Crystal  System  Theory  Remark  Result
amorphous SiO₂ surface bearing 4.1 OH groups per nm²  reaction O-H* + MoCl5 → O-MoCl4* + HCl at a full inhibitor layer of butanoic acid (bound by nPrCOOH + OH* → C4H7O2* + H2O; 3.4 per nm²), less one molecule per cell,, supercell area 1.45 nm², p_gas = 10 Pa  transition-state theory on optB88-vdW//r2SCAN+rVV10  not checked against measurements; an unconfirmed saddle; one patch of a glass that a learned potential made; the slab has a lower form; with estimated vibrations  Arrhenius activation energy for reaction from the adsorbed state (400 °C) 0.95 eV; log10 of the rate constant from the adsorbed state in s⁻¹ at 400 °C 6.1; log10 of the probability of reaction per gas-surface collision at 400 °C -2.1
NH₂/NH-terminated amorphous Si₃N₄ (4.3 NH₂/nm², 4.3 NH/nm²)  reaction N-H* + MoO2Cl2 → N-MoO2Cl* + HCl at a full inhibitor layer of butyltrihydroxysilane (bound by Si(nBu)(OH)3 + NH2* → SiC4H11O3* + NH3; 3.4 per nm²), less one molecule per cell,, supercell area 1.16 nm², p_gas = 10 Pa  transition-state theory on HSE06-D3(BJ)//r2SCAN+rVV10  not checked against measurements; an unconfirmed saddle; its edge-sharing tetrahedra may be unusually reactive; one patch of a glass that a learned potential made; the reference layer relaxed to a lower form; the slab has a lower form; with estimated vibrations  Arrhenius activation energy for reaction from the adsorbed state (400 °C) 0.31 eV; log10 of the rate constant from the adsorbed state in s⁻¹ at 400 °C 10.9; log10 of the probability of reaction per gas-surface collision at 400 °C -0.5
amorphous Al₂O₃ surface bearing 7.2 OH groups per nm²  reaction O-H* + Ru(tmm)(CO)3 → O-Ru(CO)3(tmm·H)* (Ru(tmm)(CO)3 = tricarbonyl(trimethylenemethane)ruthenium) at a full inhibitor layer of (dimethylamino)trimethylsilane (bound by SiMe3(NMe2) + H* → SiC3H9* + C2H7N; 2.7 per nm²), supercell area 1.11 nm², p_gas = 10 Pa  transition-state theory on rev-vdW-DF2//r2SCAN+rVV10  not checked against measurements; one patch of a glass that a learned potential made; the slab has a lower form; with estimated vibrations  Arrhenius activation energy for reaction from the adsorbed state (250 °C) 2.79 eV; log10 of the rate constant from the adsorbed state in s⁻¹ at 250 °C -14.9; log10 kr (reverse reaction, kr in s⁻¹) at 250 °C 6.3; lg(rf / s⁻¹) per site, reverse reaction excluded, T = 250 °C -23.8
clean W(110)  reaction Hf(NMe2)4 → C8H23HfN4* + H* (by C-H scission; Hf(NMe2)4 = tetrakis(dimethylamido)hafnium) at a full inhibitor layer of trimethoxy(propyl)silane (bound by Si(nPr)(OMe)3 → SiC5H13O2* + CH2O* + ½ H2; 2.0 per nm²), supercell area 1.48 nm², p_gas = 10 Pa  transition-state theory on rev-vdW-DF2//r2SCAN+rVV10  not checked against measurements; an unconfirmed saddle; the inhibitors move aside, over an unknown barrier; with estimated vibrations  Arrhenius activation energy for reaction from the adsorbed state (250 °C) 1.32 eV; log10 of the rate constant from the adsorbed state in s⁻¹ at 250 °C -4.2; log10 kr (reverse reaction, kr in s⁻¹) at 250 °C 5.3; log10 of the probability of reaction per gas-surface collision at 250 °C -17.3